Simulation summary

With PBEsol on HSE06 geometries, we obtain for the H$_\text{i}$–H$_\text{i}$ center in rutile TiO$_2$ (charge +1, spin 1/2, about C1 symmetry, nucleus: Ti with 6 O at 1.99 to 2.04 Å, with the most spin) (remark: hardly checked against measurements for such a metal; this charge is never the stable one; the orbital term is left out, and may be large) an A$_{dip}$(⁴⁷Ti) (A∥ = A$_{iso}$ + 2A_dip) of 6.33 MHz.

With HSE06, we obtain for Ti$_\text{i}$ in β-Si$_3$N$_4$ (charge +1, spin 3/2, about S6 symmetry, nucleus: Ti with 6 N at 2.43 Å, part of the defect and with the most spin) (remark: transition-metal guests' couplings missed their lab check; the orbital term is left out, and may be large) an A$_{dip}$(⁴⁷Ti) (A∥ = A$_{iso}$ + 2A_dip) of -1.35 MHz.